Computed values

anti-Ruddlesden–Popper Ca₄As₂O; r2SCAN+rVV10 (remark: without LO-TO splitting); highest Γ-point phonon frequency: 440 cm^-1